Computed values

aqueous Ge(GeH3)(SiH3)(OH)-SiH3, before any attack on the bond shown by the dash; B3LYP-D4/C-PCM; Ge–Si distance to the leaving group: 2.404 angstrom
the second transition state in the aqueous oxidation of the Ge-Si bond of GeH3-SiH3 (a cluster model of SiGe) by HO2⁻, 3 further explicit waters, etchant at 1 mol/L, multistep oxidation; at this point: Ge-O forms, Ge-Si breaks, O-O breaks and H transfer; B3LYP-D4/C-PCM; Ge–Si distance to the leaving group: 2.568 angstrom; imag. freq. (abs. value): 355 cm-1; forming Ge–O bond distance: 2.673 angstrom; angle between the incoming and leaving groups at the reaction center: 39 deg
the first intermediate in the aqueous oxidation of the Ge-Si bond of Ge(SiH3)(OH)2-SiH3 (a cluster model of SiGe) by H2O2, 3 further explicit waters, etchant at 1 mol/L, multistep oxidation; at this point: with the bond whole; B3LYP-D4/C-PCM; Ge–Si distance to the leaving group: 2.746 angstrom
the intermediate in the aqueous oxidation of the Ge-Si bond of GeH-Si at a corner of a ten-atom cage cut from silicon and capped with H, as on a (111) face, with Si elsewhere (a cluster model of SiGe) by peracetic acid, 3 further explicit waters, etchant at 1 mol/L, multistep oxidation; at this point: with the bond whole; B3LYP-D4/C-PCM; Ge–Si distance to the leaving group: 2.413 angstrom
second transition state in the aqueous oxidation of the Ge-Si bond of Ge(SiH3)2F-SiH3 (a cluster model of SiGe) by H2O2, 3 further explicit waters, etchant at 1 mol/L, multistep oxidation; at this point: Ge-O forms, Ge-Si breaks, O-O breaks and 2 H transfers; B3LYP-D4/C-PCM; Ge–Si distance to the leaving group: 2.567 angstrom; imag. freq. (abs. value): 126 cm-1; forming Ge–O bond distance: 2.760 angstrom; angle between the incoming and leaving groups at the reaction center: 39 deg
intermediate IM2 in the Ge-Si bond-breaking reaction of OH⁻(aq) with the SiGe model cluster GeH(SiH3)F-SiH3, 3 further explicit waters, etchant at 1 mol/L, associative path; at this point: with the bond broken and a new group on the center; B3LYP-D4/C-PCM; Ge–Si distance to the leaving group: 4.925 angstrom
intermediate in the aqueous oxidation of the Ge-Si bond of GeH(SiH3)F-SiH3 (a cluster model of SiGe) by peracetic acid, 3 further explicit waters, etchant at 1 mol/L, multistep oxidation; at this point: with the bond whole; B3LYP-D4/C-PCM; Ge–Si distance to the leaving group: 2.412 angstrom
fifth transition state in the aqueous oxidation of the Ge-Si bond of Ge(SiH3)(OH)2-SiH3 (a cluster model of SiGe) by H2O2 with HF, 3 further explicit waters, etchant at 1 mol/L, its parts already together, multistep oxidation; at this point: Ge-O forms and O-O breaks; B3LYP-D4/C-PCM; Ge–Si distance to the leaving group: 4.968 angstrom; imag. freq. (abs. value): 466 cm-1; forming Ge–O bond distance: 2.523 angstrom; angle between the incoming and leaving groups at the reaction center: 29 deg
3rd TS for Ge-Si cleavage with HF2⁻(aq) as the etching species and the GeH(SiH3)F-SiH3 cluster standing in for SiGe, 3 further explicit waters, etchant at 1 mol/L, associative path; at this point: Ge-F forms and 2 H transfers; B3LYP-D4/C-PCM; Ge–Si distance to the leaving group: 3.800 angstrom; imag. freq. (abs. value): 118 cm-1; forming Ge–F bond distance: 2.457 angstrom; angle between the incoming and leaving groups at the reaction center: 87 deg
the third transition state in the aqueous oxidation of the Ge-Si bond of Ge(SiH3)(OH)2-SiH3 (a cluster model of SiGe) by H2O2, 3 further explicit waters, etchant at 1 mol/L, multistep oxidation; at this point: Ge-O forms, O-O breaks and 2 H transfers; B3LYP-D4/C-PCM; Ge–Si distance to the leaving group: 5.034 angstrom; imag. freq. (abs. value): 318 cm-1; forming Ge–O bond distance: 2.649 angstrom; angle between the incoming and leaving groups at the reaction center: 15 deg
the second transition state in the aqueous cleavage of the Ge-Si bond of GeH2(SiH3)-SiH3 (a cluster model of SiGe) by NH2O⁻, 3 further explicit waters, etchant at 1 mol/L, direct path with no adduct; at this point: Ge-O forms and H transfer; B3LYP-D4/C-PCM; Ge–Si distance to the leaving group: 4.305 angstrom; imag. freq. (abs. value): 1265 cm-1; forming Ge–O bond distance: 2.400 angstrom; angle between the incoming and leaving groups at the reaction center: 44 deg
second transition state in the aqueous oxidation of the Ge-Si bond of Ge(SiH3)F2-SiH3 (a cluster model of SiGe) by HO2⁻, 3 further explicit waters, etchant at 1 mol/L, multistep oxidation; at this point: Si-O forms, Ge-Si breaks and Ge-O breaks; B3LYP-D4/C-PCM; Ge–Si distance to the leaving group: 2.420 angstrom; imag. freq. (abs. value): 103 cm-1
first transition state in the aqueous oxidation of the Ge-Si bond of Ge(OH)3-SiH3 (a cluster model of SiGe) by peracetic acid, 3 further explicit waters, etchant at 1 mol/L, multistep oxidation; at this point: Si-O forms and 2 H transfers; B3LYP-D4/C-PCM; Ge–Si distance to the leaving group: 2.411 angstrom; imag. freq. (abs. value): 152 cm-1
1st intermediate of aq. Ge-Si cleavage by HF (Ge(SiH3)(OH)2-SiH3, cluster model for SiGe), 3 further explicit waters, etchant at 1 mol/L, associative path; at this point: adduct; B3LYP-D4/C-PCM; Ge–Si distance to the leaving group: 2.392 angstrom; d(Ge–F) of the new bond: 2.049 angstrom; entering group–reaction centre–leaving group bond angle: 85 deg
second intermediate in the aqueous oxidation of the Ge-Si bond of Ge(OH)3-SiH3 (a cluster model of SiGe) by peracetic acid, 3 further explicit waters, etchant at 1 mol/L, multistep oxidation; at this point: with the bond whole; B3LYP-D4/C-PCM; Ge–Si distance to the leaving group: 2.457 angstrom
transition state 1 of the Ge(SiH3)(OH)2-SiH3 + HF2⁻ reaction in water (Ge–Si scission, cluster model of SiGe), 4 further explicit waters, etchant at 1 mol/L, direct path with no adduct; at this point: Ge-F forms and Ge-Si breaks; B3LYP-D4/C-PCM; Ge–Si distance to the leaving group: 3.673 angstrom; imag. freq. (abs. value): 32 cm-1; forming Ge–F bond distance: 1.818 angstrom; angle between the incoming and leaving groups at the reaction center: 158 deg
intermediate in the aqueous oxidation of the Ge-Si bond of Ge(OSiH3)(SiH3)2-SiH3 (a cluster model of SiGe under its native oxide) by peracetic acid, 3 further explicit waters, etchant at 1 mol/L, multistep oxidation; at this point: with the bond whole; B3LYP-D4/C-PCM; Ge–Si distance to the leaving group: 2.415 angstrom
the second transition state in the aqueous oxidation of the Ge-Si bond of Ge(OH)3-SiH3 (a cluster model of SiGe) by HO2⁻, 3 further explicit waters, etchant at 1 mol/L, multistep oxidation; at this point: Ge-Si breaks; B3LYP-D4/C-PCM; Ge–Si distance to the leaving group: 2.636 angstrom; imag. freq. (abs. value): 111 cm-1
the second intermediate in the aqueous cleavage of the Ge-Si bond of GeHF2-SiH3 (a cluster model of SiGe) by HF2⁻, 3 further explicit waters, etchant at 1 mol/L, associative path; at this point: adduct; B3LYP-D4/C-PCM; Ge–Si distance to the leaving group: 2.393 angstrom
transition state in the aqueous cleavage of the Ge-Si bond of Ge(SiH3)3-SiH3 (a cluster model of SiGe) by HF, 3 further explicit waters, etchant at 1 mol/L, direct path with no adduct; at this point: Ge-F forms, Ge-Si breaks and 4 H transfers; B3LYP-D4/C-PCM; Ge–Si distance to the leaving group: 3.325 angstrom; imag. freq. (abs. value): 188 cm-1; forming Ge–F bond distance: 1.900 angstrom; angle between the incoming and leaving groups at the reaction center: 172 deg
third transition state in the aqueous cleavage of the Ge-Si bond of Ge(SiH3)(OH)2-SiH3 (a cluster model of SiGe) by water, 3 further explicit waters, in pure water, associative path; at this point: 2 H transfers; B3LYP-D4/C-PCM; Ge–Si distance to the leaving group: 4.111 angstrom; imag. freq. (abs. value): 984 cm-1
first transition state in the aqueous oxidation of the Ge-Si bond of Ge(SiH3)(OH)2-SiH3 (a cluster model of SiGe) by HO2⁻, 2 further explicit waters, etchant at 1 mol/L, multistep oxidation; at this point: Ge-O forms; B3LYP-D4/C-PCM; Ge–Si distance to the leaving group: 2.406 angstrom; imag. freq. (abs. value): 46 cm-1; forming Ge–O bond distance: 2.756 angstrom; angle between the incoming and leaving groups at the reaction center: 77 deg
first transition state in the aqueous cleavage of the Ge-Si bond of Ge(OSiH3)2(SiH3)-SiH3 (a cluster model of SiGe under its native oxide) by HF, 3 further explicit waters, etchant at 1 mol/L, associative path; at this point: Ge-F forms and 2 H transfers; B3LYP-D4/C-PCM; Ge–Si distance to the leaving group: 2.387 angstrom; imag. freq. (abs. value): 633 cm-1; forming Ge–F bond distance: 2.347 angstrom; angle between the incoming and leaving groups at the reaction center: 78 deg
intermediate for Ge-Si bond breaking in wet etching of SiGe by aqueous OH⁻ (cluster model GeH2(SiH3)-SiH3), 3 further explicit waters, etchant at 1 mol/L, direct path with no adduct; at this point: with the bond broken and a new group on the center; B3LYP-D4/C-PCM; Ge–Si distance to the leaving group: 4.175 angstrom; d(Ge–O) of the new bond: 1.838 angstrom; entering group–reaction centre–leaving group bond angle: 49 deg